Calculated properties

When the reaction Ru(C2H5)Cp(CO)2* → Ru(C2H5)Cp(CO)* + CO* on Ru(10-15) precovered with 8.9 O per nm² (surface cell area 1.69 nm²) is calculated with harmonic transition-state theory on rev-vdW-DF2 (remark: this method missed its lab check on clean surfaces' barriers; the layer rearranges into a higher form than its reference, and a lower one may exist; the layer has a lower arrangement that the search missed; the barrier may be too high, as the path starts above the reactants' lowest state; the search may have missed a lower arrangement of the layer; may be too fast, as any rise to the separated fragments isn't counted), the log10 of the forward rate coefficient in s⁻¹ at 200 °C is 5.0, the log10 of the forward rate coefficient in s⁻¹ at 300 °C is 6.4 and the log10 of the forward rate coefficient in s⁻¹ at 400 °C is 7.3.
When the reaction Ir(CH2CHCH2)(CO)3* + O* → Ir(CH2CHCH2)(CO)2* + CO2* on Ir(211) precovered with 7.7 O per nm² (1.82 nm² cell) is calculated with harmonic transition-state theory on RPBE//rev-vdW-DF2 (remark: an adsorbed state may be short-lived; it may split as it lands; the barrier may be too high, as the path starts above the reactants' lowest state; a lower path, on which other bonds change too, may exist; may be too fast, as any rise to the separated fragments isn't counted), the log10 of the site-normalized forward rate constant in s⁻¹ at unit coverages, 200 °C is -4.8, the log10 of the site-normalized forward rate constant in s⁻¹ at unit coverages, 300 °C is -1.8 and the log10 of the site-normalized forward rate constant in s⁻¹ at unit coverages, 400 °C is 0.2.
When the reaction CH3OH* → CH2OH* + H* on Rh(111) precovered with 1.9 (Cp) per nm² (1.57 nm² cell) is calculated with harmonic transition-state theory on optB88-vdW//rev-vdW-DF2 (remark: the same calculation in rev-vdW-DF2 missed its lab check on clean surfaces' barriers), the log10 of the forward rate coefficient in s⁻¹ at 200 °C is 5.1, the log10 of the forward rate coefficient in s⁻¹ at 300 °C is 6.3, the log10 of the forward rate coefficient in s⁻¹ at 400 °C is 7.1 and the log₁₀(k_−1/s⁻¹), reverse step, per site with θ = 1 for each reacting adsorbate, T = 300 °C is 7.1.
When the reaction MoCp(CO)2(NO)* + O* → Mo(cyclo[CCHCHCHCH])(CO)2(NO)* + OH* on Mo(321) precovered with 10.8 O per nm² (surface cell area 1.67 nm²) is calculated with harmonic transition-state theory on RPBE//rev-vdW-DF2 (remark: may be too fast, as any rise to the separated fragments isn't counted), the log10 of the site-normalized forward rate constant in s⁻¹ at unit coverages, 200 °C is -13.5, the log10 of the site-normalized forward rate constant in s⁻¹ at unit coverages, 300 °C is -8.9 and the log10 of the site-normalized forward rate constant in s⁻¹ at unit coverages, 400 °C is -5.6.
We ran harmonic transition-state theory on r²SCAN+rVV10//rev-vdW-DF2 on the reaction Al(C2H5)2(EtCp)* → Al(C2H5)(EtCp)* + C2H5* on Al-terminated NiAl(100) (remark: the same calculation in rev-vdW-DF2 missed its lab check on barriers; an adsorbate's ring lies on the surface, and has nearly left its metal) and found that its log10 of the forward rate coefficient in s⁻¹ at 200 °C is 7.2, its log10 of the forward rate coefficient in s⁻¹ at 300 °C is 8.2, its log10 of the forward rate coefficient in s⁻¹ at 400 °C is 8.9 and its log₁₀(k_−1/s⁻¹), reverse step, per site with θ = 1 for each reacting adsorbate, T = 300 °C is 5.0.
We ran harmonic transition-state theory on optB88-vdW//rev-vdW-DF2 on the reaction AlH(Me-amd)* → AlH* + Me-amd* on Al/Cu-terminated θ-CuAl2(101) (Me-amd: N,N'-dimethylacetamidinate) (remark: the same calculation in rev-vdW-DF2 missed its lab check on barriers) and found that its log10 of the forward rate coefficient in s⁻¹ at 200 °C is 2.5, its log10 of the forward rate coefficient in s⁻¹ at 300 °C is 4.1, its log10 of the forward rate coefficient in s⁻¹ at 400 °C is 5.1 and its log₁₀(k_−1/s⁻¹), reverse step, per site with θ = 1 for each reacting adsorbate, T = 300 °C is 7.7.